Q: What does r2SCAN give for a Ga atom (bonded to 4 O; 2.66 Å from the defect) at an O vacancy holding one H (charge -1; as H on metal; the missing O was bonded to 3 Ga; nearest metals Ga at 2.0 Å, Ga at 2.0 Å, Ga at 2.6 Å, Ga at 2.7 Å and Ga at 3.0 Å) in amorphous Ga2O3 (remark: such values missed their lab check; a learned potential made the glass; metals trap two of the electrons)?
A: The nuclear quadrupole coupling constant C_Q of ⁷¹Ga is 9.3 MHz and the asymmetry parameter η of the electric field gradient tensor is 0.64.

Task: estimate the ωB97M-V//r2SCAN+rVV10 result for the reaction Ge-H* + ZrCl4 → Ge-Cl* + ZrHCl3 (ligand's swap with surface hydrogen) on 2×1-reconstructed Ge(100) with each dimer atom terminated by one H (surface cell area 1.28 nm²) (remark: not checked against measurements).
Answer: E_ads before reaction (negative = bound) -0.69 eV, ΔE_rxn from the separated reactants to the separated products 1.28 eV, reaction energy ΔE, separated reactants → adsorbed products (before desorption) 0.39 eV and desorption energy of the gas-phase product 0.89 eV

Q: What does r2SCAN+rVV10 + harmonic transition-state theory on rescaled r2SCAN geometries and vibrations give for interstitial Br diffusion in hexagonal pentatitanium trisilicide (space group P6₃/mcm, no. 193) (parallel to [001], where diffusion is fastest) (remark: not checked against measurements; one saddle of the network is mostly a move of host atoms, with an assumed prefactor)?
A: The log₁₀ D (D in m²/s) at 100 °C is -45.2, the log₁₀ D (D in m²/s) at 400 °C is -28.0, the log₁₀ D (D in m²/s) at 800 °C is -20.0, the effective activation energy of diffusivity, −kB d(ln D)/d(1/T), at 400 °C is 2.86 eV and the log₁₀[D₀/(m² s⁻¹)] at 400 °C is -6.6.

Task: estimate the LDA result for rutile-phase TiO₂ containing 2 Sc and 1 Mo in place of Ti atoms per 16 formula units (minimum-energy configuration among those tried, full stress relaxation, space group 42, ideal-rutile a ≤ b, no domain walls, at 0 K, fixed strain) (remark: the same calculation in r2SCAN+rVV10 missed its lab check; the rutile cell can't hold a distortion that may lower it; functionals disagree over twofold along one direction; functionals give different space groups; the cell is polar, so this may be a frozen ferroelectric's response; undoped rutile TiO2 comes out much too soft).
Answer: lowest eigenvalue of ε(0) 315, second-largest principal static dielectric constant 397 and largest eigenvalue of the static dielectric tensor 477

Q: What does PBEsol at r2SCAN's lattice give for Li on Hf's site in monoclinic HfO2 (space group P21/c) (charge -3, C1 symmetry)?
A: The defect bond length d_Li-O (shortest) is 1.934 Å.

Q: What does PBEsol on rescaled r2SCAN geometries give for the Cl_Mo–Cl_Mo defect pair in cubic molybdenum (space group Im3̄m, no. 229) (108-site supercell, r = 2.59 Å, lattice-site spacing 2.73 Å, no neighbours of the host in common) (remark: the same calculation in r2SCAN missed its lab check on indium's pairs in Cu and Ag)?
A: The Eb (positive if bound) is 0.748 eV.

Q: What does HSE06+D3(BJ)//r2SCAN+rVV10 give for a 4-atom Pd cluster on monolayer 1T-SnS2 (lowest form found, unreacted with the surface) (remark: the same calculation in r2SCAN+rVV10 missed its lab check; rests on an intact structure that is metastable against reacting with the surface; the flat form isn't level)?
A: The Eb/n relative to isolated adatoms (positive = attractive) is -0.34 eV, the energy released per atom on forming the adsorbed cluster from free gas-phase atoms (positive if exothermic) is 2.78 eV and the dissociation energy into adsorbed 2-atom and 2-atom clusters is 0.13 eV.

Task: estimate the r2SCAN+rVV10 on rev-vdW-DF2 geometries result for an ordered monolayer of the thiol C11H25NS (R-SH → RS* + ½ H2, R = 11-aminoundecyl) on bare NiAl(110) (remark: not checked against measurements; a small difference, which magnifies errors).
Answer: grafting energy per additional molecule between grafting densities of 3.46 and 4.33 nm⁻² (negative = favourable) -2.2 eV

Task: estimate the PBEsol on r2SCAN geometries result for Be diffusion by exchange with a vacancy in tetragonal molybdenum disilicide (space group I4/mmm, no. 139) (on the Si sublattice, in a pair with one Si vacancy) (remark: the same calculation in r2SCAN missed its lab check; may not be converged with the cell's size).
Answer: Q at fixed vacancy concentration 1.01 eV

Task: estimate the HSE06 result for C replacing O, plus added F, near the interface of an amorphous Al₂O₃ layer on amorphous InGaZnO₄ (1.2 Å into the a-InGaZnO₄ from interface 1) (remark: one site in one model; includes a wider rearrangement of the stack; its depth differs with its charge; not checked against measurements).
Answer: energy required to remove the F atom to a free neutral atom at fixed defect charge 0 3.87 eV

Task: estimate the rev-vdW-DF2 result for Ti₁ on 1.5% biaxially strained (tensile) monolayer WSe₂ (remark: the same calculation in r2SCAN+rVV10 missed its lab check on barriers; a closer site of lower spin may have been missed).
Answer: hopping diffusion barrier E_hop along the lowest-barrier direction 0.457 eV

Q: What does HSE06 on r2SCAN geometries give for an O atom (bonded to 2 In and 2 Zn; 3.13 Å from the defect) at an O vacancy holding one H (charge +1; as H on metal; the missing O was bonded to 4 Zn; nearest metals Zn at 1.9 Å, Zn at 1.9 Å, Zn at 2.4 Å, Zn at 3.1 Å and Zn at 3.2 Å) in amorphous In-Zn mixed oxide with a molar In-to-Zn ratio of 1:2 (remark: such values missed their lab check; a learned potential made the glass)?
A: The ¹⁷O NMR quadrupolar coupling parameter C_Q is -3.22 MHz.

Task: estimate the DD-PBE0 on HSE06 geometries result for Hf on Y's site next to interstitial H in cubic Y2O3 (space group Ia-3) (charge +1, spin 1/2, on the Y site with 6 O at a mean 2.28 Å, about C1 symmetry, nucleus: Y with 6 O at 2.26 to 2.33 Å and 1 H at 2.41 Å, 2.41 Å from the atom with the most spin) (remark: this charge is never the stable one).
Answer: net spin within the atom's Voronoi cell -0.004 electrons

Task: estimate the TASK result for interstitial H near the interface of HfO2 on Ge(001) (2.3 Å into the Ge from interface 2, the lower (001) face of Ge against HfO2, bonded to 2 Ge at charge +1, bonded to 1 Ge at charge -1) (remark: one site in one model; one charge is only metastable; its depth differs with its charge; the same calculation in HSE06 missed its lab check).
Answer: thermodynamic transition level ε(+1/-1) relative to the Ge valence band maximum -0.57 eV and thermodynamic transition level ε(0/-1) relative to the Ge valence band maximum -1.49 eV

Q: What does r2SCAN on HSE06 geometries give for N on P's site next to a vacancy of Ga in zinc-blende GaP (space group F-43m) (charge -1, spin 1, about C3v symmetry, nucleus: P with 4 Ga at 2.36 to 2.37 Å, 3.92 Å from the atom with the most spin, mean of 3 alike)?
A: The net spin within the atom's Voronoi cell is 0.033 electrons.

Task: estimate the r2SCAN with half a core hole result for an O atom (neighbours Ga at 1.85 Å (which has 4 O), Ga at 1.89 Å (5 O), Ga at 2.06 Å (6 O)) in amorphous Ga-Zn oxide (Ga:Zn = 5:1) (defect-free, quenched sample 6, 1 eV broadening, energy scale calibrated to ZnO's measured peak) (remark: not checked against measurements; a learned potential made the glass).
Answer: O K-edge absorption cross section at the 1st of 4 peaks 1.10 Mb, oxygen K-edge photoabsorption cross section at peak 2 of 4 1.09 Mb, photoabsorption cross-section σ at the 3rd of 4 O K-edge peaks 0.77 Mb and oxygen K-edge X-ray absorption cross section at peak 4 of 4 0.72 Mb

Task: estimate the transition-state theory on rev-vdW-DF2 with r2SCAN+rVV10's prefactor result for an adsorbed Ge monomer on fully F-capped Si(111) (one F per topmost Si) (remark: the same calculation in r2SCAN+rVV10 missed its lab check on barriers; the adatom is metastable, as it's lower once it enters or rearranges the surface; an idealized termination; only a scale, as the barrier is under 3 kT).
Answer: hop frequency per pathway in the easiest direction at 400 °C 1e+11 s⁻¹

Task: estimate the harmonic transition-state theory on optB88-vdW//rev-vdW-DF2 result for the reaction Ir(EtCp)(chd)* → Ir(cyclo[CH2CHCHCHCHCH])(EtCp)* + H* on Ir(100) (chd: 1,3-cyclohexadiene) (remark: the same calculation in rev-vdW-DF2 missed its lab check on barriers; an adsorbate's ring lies on the surface, and has nearly left its metal).
Answer: log₁₀(k_−1/s⁻¹), reverse step, per site with θ = 1 for each reacting adsorbate, T = 300 °C -25.0

Task: estimate the r2SCAN+rVV10 result for the added Ni atom (originally bonded to 4 Cl) carrying 1 TMEDA (TMEDA = tetramethylethylenediamine) on NiCl₂(101̄4) + 1 NiCl₂ unit (surface unit cell of 1.44 nm²).
Answer: outward displacement Δz of the nickel atom 1.09 Å and Nb(Ni–surface), remaining 3

Task: estimate the r2SCAN with HSE06 band edges result for W_Al in cubic InAl₃P₄ (space group P4̄3m, no. 215) (chemically ordered alloy, growth conditions giving the lowest formation energy, Δμ(W) = -0.43 eV, Δμ(Al) = -1.08 eV with respect to elemental W and Al) (remark: not checked against measurements).
Answer: charge-state +3 formation energy (EF at the VB maximum) 1.52 eV, charge-state +2 formation energy (EF at the VB maximum) 1.22 eV, charge-state +1 formation energy (EF at the VB maximum) 1.54 eV, charge-state 0 formation energy (EF at the VB maximum) 3.12 eV, charge-state -1 formation energy (EF at the VB maximum) 5.25 eV and charge-state -2 formation energy (EF at the VB maximum) 8.12 eV

Task: estimate the HSE06 result for Cr_B in c-boron nitride (charge -1, spin 2, about Cs symmetry, nucleus: B with 4 N at 1.50 to 1.59 Å, 2.59 Å from the atom with the most spin) (remark: the sign means little, as η is near 1).
Answer: ¹¹B nuclear quadrupole coupling eQV_zz/h -0.56 MHz and ηQ 0.91

Task: estimate the r2SCAN+rVV10 result for N adsorbed on clean RuAl(110), coverage 8.0 nm⁻² (surface unit cell of 1.00 nm²) (remark: a rebuilt layer, which a real surface needn't reach; from a provisional projection; r2SCAN+rVV10's magnetism here may be an artefact).
Answer: average Ru-Al back-bond ICOHP before surface modification (bonds that stay intact, surface Ru that receives 1 added N) -1.82 eV and final-state average ICOHP of the unbroken back bonds to Al of surface Ru atoms having 1 added N neighbors -1.56 eV

Q: What does r2SCAN ΔSCF on r2SCAN+rVV10 geometries give for an S atom (bonded to Ta of the surface) of reacted SF4 (split into S (on Ta) and 4 × F (on Ta)) on TaN(100) (cubic, clean, distorted) (surface coverage 0.65 nm⁻²) (remark: its lab check passed, but had no case like this; the thin slab distorts; the surface is metastable, as it has a lower form; the slab is probably too thin, so it may be 0.4 eV off; other products may be lower)?
A: The S 2p3/2 core-level binding energy relative to EF (calibrated against one experimental peak) is 160.80 eV.

Task: estimate the r2SCAN result for C at a vacancy of Al near Al on Hf's site in orthorhombic HfAl (space group Cmcm, no. 63) (remark: another form has nearly the same energy).
Answer: point-defect relaxation volume from a 192-site supercell calculation -4.8 Å^3 and nearest defect atom–Al distance 2.08 Å